Calculated properties

Task: estimate the G0W0@ωB97X-D3(BJ)//ωB97X-D3(BJ) result for gaseous Sb(SiMe3) (name: (trimethylsilyl)antimony) (remark: not checked against measurements).
Answer: binding energy of occupied level 7 (counted from the highest, with levels of like energy grouped) 14.0 eV, binding energy of occupied level 8 (counted from the highest, with levels of like energy grouped) 14.4 eV, binding energy of occupied level 9 (counted from the highest, with levels of like energy grouped) 14.8 eV, binding energy of occupied level 10 (counted from the highest, with levels of like energy grouped) 15.2 eV, binding energy of occupied level 11 (counted from the highest, with levels of like energy grouped) 16.4 eV and binding energy of occupied level 12 (counted from the highest, with levels of like energy grouped) 17.4 eV

Task: estimate the HSE06 on r2SCAN geometries result for a Zn atom (bonded to 4 O; 3.91 Å from the defect) at interstitial H (charge -1; as H on metal; nearest metals Zn at 1.7 Å, Zn at 1.9 Å, Zn at 2.5 Å, Zn at 2.8 Å and Zn at 3.1 Å) in amorphous oxide with a metal composition of In:Ga:Zn = 2:1:3 (remark: such values missed their lab check; a learned potential made the glass; usually not the lowest form at this charge; includes a lasting rearrangement of the glass).
Answer: quadrupole coupling C_Q of ⁶⁷Zn 20.2 MHz

Q: What does harmonic transition-state theory on optB88-vdW//rev-vdW-DF2 give for the surface reaction RhCl(CO)₂* + Si* ⟶ Rh(CO)₂* + SiCl* on the Rh(100) slab (remark: the same calculation in rev-vdW-DF2 missed its lab check on barriers; a lower path, on which other bonds change too, may exist)?
A: The log10 of the forward rate constant in s⁻¹ (200 °C, per site at unit coverages) is 4.9, the log10 of the forward rate constant in s⁻¹ (300 °C, per site at unit coverages) is 6.3, the log10 of the forward rate constant in s⁻¹ (400 °C, per site at unit coverages) is 7.3 and the log10 of the backward rate constant in s⁻¹ (300 °C, per site at unit coverages) is 3.7.

Q: What does r2SCAN + T-matrix and Boltzmann transport give for the K_Si defect in elemental silicon (1×10²⁰ cm⁻³ neutral defects, each with 1 unpaired electron and potassium relaxed off-center) (remark: this method missed its lab check; leaves out scattering by the defect's spin or reorientation; rough, as an atom is too loosely held to be harmonic)?
A: The lattice thermal conductivity at 300 K (free paths limited by boundaries to 20 nm) is 11.5 W/(m K), the lattice thermal conductivity at 300 K (free paths limited by boundaries to 100 nm) is 19.0 W/(m K) and the lattice thermal conductivity at 300 K (free paths limited by boundaries to 1000 nm) is 25.7 W/(m K).

Q: What does r2SCAN on r2SCAN+rVV10 geometries give for an F atom (in C5HF6O2; bonded to C; F-C 1.33 Å; one of 3 alike) of reacted hexafluoroacetylacetone (enol) (split into C5HF6O2 (on Hf) and H (on O)) on fluorinated m-HfO₂(001) with 7.6 bridging F/nm² (0.95 nm⁻² coverage) (remark: one of several forms of this termination; the surface is metastable, as it has a lower form; other products may be lower)?
A: The Bader charge of F (ground state) is -0.65 e, the Bader charge of F (with the core hole, counting its charge) is 0.08 e, the adsorbate's gain of Bader electrons with the core hole (which overstates the charge transfer) is 0.09 and the range of the initial-state F 1s shifts over the like atoms (highest less lowest) is 0.10 eV.

Task: estimate the RPBE//rev-vdW-DF2 result for CO adsorbed on Ir(211) precovered with 5.5 O per nm² (1.09 nm² cell) (remark: the same calculation in rev-vdW-DF2 missed its lab check on clean surfaces).
Answer: adsorption energy (negative if bound) -1.65 eV and change in adsorption energy from the clean surface (positive if weaker) 0.49 eV

Task: estimate the r2SCAN meta-GGA result for an O atom (bonded to 1 In, 1 Ga and 1 Zn at 1.84 to 2.06 Å) in amorphous oxide with a metal composition of In:Ga:Zn = 2:3:1 (quenched sample no. 4, free of defects) (remark: such values missed their lab check; a learned potential made the glass).
Answer: quadrupole coupling C_Q of ¹⁷O 5.58 MHz and field-gradient asymmetry η 0.58

Q: What does r2SCAN+rVV10 on rescaled rev-vdW-DF2 geometries give for Sb on one N site 4.8 Å below the N-terminated ε-TaN(10-11) surface (remark: the same calculation in rev-vdW-DF2 missed its lab check on pure metals)?
A: The substitution energy (Sb taken from gaseous SbH3 minus 3/2 H2, N returned to gaseous NH3 minus 3/2 H2) is 8.91 eV.

Task: estimate the ωB97M-V//r2SCAN+rVV10 result for the reaction H2 → H* + H* (dissociative adsorption) on bare (010) surface of β-Ga₂O₃ (periodic surface cell, 1.37 nm²) (remark: r2SCAN+rVV10 missed its lab check on barriers).
Answer: activation barrier (from the adsorbed state) 0.14 eV and transition-state energy (relative to the separated reactants) -0.10 eV

Q: What does HSE06 hybrid DFT give for the Zn_C defect in cubic diamond (carbon) (charge 0, spin 1, about C2v symmetry, nucleus: Zn with 4 C at 1.78 to 1.84 Å, part of the defect, 1.84 Å from the atom with the most spin)?
A: The quadrupole coupling eQVzz/h of ⁶⁷Zn is -76.4 MHz, the field-gradient asymmetry η is 0.33, the net spin on the atom (in its Voronoi cell) is 0.246 electrons, the net s spin on the atom (in its PAW sphere) is -0.014 electrons, the net p spin on the atom (in its PAW sphere) is 0.242 electrons and the net d spin on the atom (in its PAW sphere) is 0.114 electrons.

Q: What does RPBE//rev-vdW-DF2 give for atomic H adsorbed on Ru/Si-terminated CsCl-type RuSi(110) precovered with 8.2 CH3 per nm² (cell cross-section 0.97 nm^2) (remark: the same calculation in rev-vdW-DF2 missed its lab check on clean surfaces; the surface itself rearranges)?
A: The formation energy (against H2(g)) is -0.05 eV and the change in adsorption energy from the clean surface (positive if weaker) is 0.04 eV.

Q: What does HSE06 hybrid DFT give for the (C_N + V_N) complex in β-trisilicon tetranitride (N sites with 3 Si ligands, mean bond length 1.73 Å, and 3 Si ligands, mean bond length 1.74 Å, net spin moment 0 μB when the charge is +2 and 1 μB when it is +1, metastable geometry at charge +1) (remark: one charge is never the lowest (negative U))?
A: The mass-weighted displacement ΔQ between the charge states (+2/+1) is 4.12 amu^½ Å and the largest displacement of an atom between the charge states (+2/+1) is 0.54 Å.

Q: What does DD-PBE0 on HSE06 geometries give for the (Mg_Hf + Y_Hf) complex in hafnium zirconate (Pc) (polar orthorhombic phase, Hf and Zr in alternate (001) planes, charge 0, spin 1/2, about C1 symmetry, nucleus: Mg with 6 O at 1.98 to 2.32 Å, part of the defect, 3.04 Å from the atom with the most spin) (remark: a lower, rearranged state exists)?
A: The quadrupole coupling eQVzz/h of ²⁵Mg is 9.42 MHz and the net spin on the atom (in its Voronoi cell) is 0.001 electrons.

Task: estimate the ωB97M-V//ωB97X-D3(BJ) result for the protolysis reaction RuF₅(g) + (CH₃)₂NNH₂(g) → Ru(CH₃N(CH₃)NH)F₄(g) + HF(g) (remark: this method missed its lab check on activation energies).
Answer: activation enthalpy at 298 K (from separated reactants, doublet path) -156.1 kJ/mol

Q: What does r2SCAN with half a core hole give for an O atom (neighbours Zn at 1.92 Å (which has 4 O), Zn at 1.99 Å (5 O), Zn at 2.09 Å (5 O), Zn at 2.12 Å (5 O)) in amorphous In-Zn oxide (In:Zn = 1:5) (defect-free, quenched sample 1, 1 eV broadening, energy scale calibrated to ZnO's measured peak) (remark: not checked against measurements; a learned potential made the glass)?
A: The peak cross-section of the O K-edge absorption (1st of 3 peaks) is 1.09 Mb, the peak cross-section of the O K-edge absorption (2nd of 3 peaks) is 1.11 Mb and the peak cross-section of the O K-edge absorption (3rd of 3 peaks) is 0.49 Mb.

Q: What does PBE0-D3(BJ) on r2SCAN+rVV10 geometries give for the reaction Hf-O + HBr → Hf-Br + H-O of one molecule with one Hf-O bond in amorphous phase of HfSiO₄ (for one reaction site picked to give a low-energy transition state, where O joining 1 Si and 1 Hf at 103° is displaced from Hf bonded to 6 O, breaking a 2.01 Å bond) (remark: the same calculation in r2SCAN+rVV10 missed its lab check on reaction energies; a learned potential made the glass; other bonds change too; the search is unsure in glasses with a metal; the molecule falls apart with no barrier; the attacked bond doesn't fully break)?
A: The reaction energy (from the free gas and the empty glass, negative if favourable) is -0.81 eV.

Task: estimate the r2SCAN+rVV10 result for Hf(OEt)4 adsorbed on hydroxylated anatase TiO2(001), with 4.7 terminal OH per nm² (coverage 0.39 per nm², intact) (remark: the real surface's reconstruction is left out).
Answer: net Bader charge on the adsorbate 0.26 e and vacuum level shift on adsorption -0.71 eV

Task: estimate the HSE06-D3(BJ)//r2SCAN+rVV10 with a ωB97M-V cluster correction result for the etch step (*O)3Si(OH) + HCl(g) → (*O)2SiCl(OH) + *OH (HCl breaking the Si-O back bond) on α-quartz SiO2(10-10) with 7.6 vicinal silanols per nm² (1.31 nm² cell) (remark: r2SCAN+rVV10 missed its lab check on barriers).
Answer: activation barrier (from the adsorbed state) 2.21 eV, transition-state energy (relative to the separated reactants) 1.81 eV and reverse barrier 0.73 eV

Task: estimate the LAK on r2SCAN geometries result for niobium-doped P6₃mc ZnO with 1.39% substitution on the zinc sublattice (5.9×10²⁰ dopant atoms/cm³) (neutral dopants repeated periodically, r2SCAN lattice constants of the undoped host, site symmetry m (Cs), SOC neglected) (remark: the same calculation in HSE06 missed its lab check; another form is close in energy, and other methods may prefer it).
Answer: calculated change in the band gap (undoped host with as many electrons in jellium) -0.009 eV, rise of the absorption edge (undoped host with as many electrons in jellium) 1.314 eV, optical effective mass (undoped host with as many electrons in jellium) 0.469 m_e and unscreened plasma energy (undoped host with as many electrons in jellium) 1.86 eV

Task: estimate the HSE06 hybrid DFT result for a Si dangling bond (backed by two C and one N) with added OH near the interface of nitrided SiO2 on 4H-SiC(11-20) (interface 2, 0.7 Å inside the 4H-SiC) (remark: one site in one model; shallow levels aren't counted; a lower structure may be missing; its depth differs with its charge).
Answer: stable charge across the gap of 4H-SiC 0.00 e

Task: estimate the RPBE result for Fe_6 on NH-terminated TiN(111), NH filling every site of the next N layer (most stable structure located, not reacted with the substrate) (remark: the same calculation in r2SCAN+rVV10 missed its lab check; rests on an intact structure that is metastable against reacting with the surface; an idealized termination).
Answer: binding energy per atom against isolated adatoms (positive if bound) 0.22 eV, energy to detach one atom as an isolated adatom 0.73 eV, energy per atom relative to the bulk metal 1.73 eV and binding energy per atom against free atoms (positive if bound) 2.54 eV

Q: What does r2SCAN+rVV10//rev-vdW-DF2 give for SiH₃Cl on the Si-terminated RhSi(011) surface (MnP type, axes b < a < c) with a precoverage of 12.6 Si per nm² (cell cross-section 1.58 nm^2) (remark: the same calculation in rev-vdW-DF2 missed its lab check on clean surfaces; the search may have missed a lower arrangement of the layer)?
A: The adsorption energy (negative if bound) is -0.36 eV.

Q: What does HSE06 hybrid DFT give for Sn_Ga defect near the interface between amorphous Al₂O₃ and the amorphous InGa₃Zn₂O₈ beneath it (layer: amorphous InGa₃Zn₂O₈, distance from interface 1: 6.3 Å, bonded atoms: 4 O) (remark: one site in one model; shallow levels aren't counted)?
A: The stable charge across the gap of amorphous InGa3Zn2O8 is 1 e.

Q: What does r2SCAN meta-GGA give for the (Ge_Zr + Si_Zr) complex in monoclinic zirconium oxide (P2₁/c) (charge state -2) (remark: such values missed their lab check)?
A: The initial-state O 1s binding-energy shift from the perfect crystal (one atom 4.4 Å from the defect's centre) is -0.49 eV.